- ordered Sr0.7Ca0.3 in P-1, no. 2: PET-MAD-S 1.6 (machine-learned potential) ΔE_f 0.01 eV atom⁻¹